## TaMoAs2 (Imm2), -2% biaxial strain in the (100) plane
r2SCAN meta-GGA results
resistivity at 300 K: 25.4 μΩ cm